Simulation summary

When the recoil ejection of Ta from the surface of bare Ta(100) (kick along the outward normal to the Ta atom, which has 9 Ta-Ta bonds to the surface and is outermost, 0.87 nm² cell at 0 K, one trajectory after a recoil of 9.841 eV) is calculated with r2SCAN molecular dynamics, the maximum attractive force on the departing Ta atom is 3.87 eV/Å, the upward shift of the tantalum atom where the force is largest is 0.61 Å, the angle between the flight direction and the surface normal as the Ta comes clear is 1 °, the lateral translational energy of Ta upon detachment from the surface is 0.00 eV, the instantaneous kinetic energy of the substrate atoms as the Ta breaks clear is 0.22 eV and the largest displacement of any substrate atom when the tantalum atom breaks free of the surface is 0.31 Å.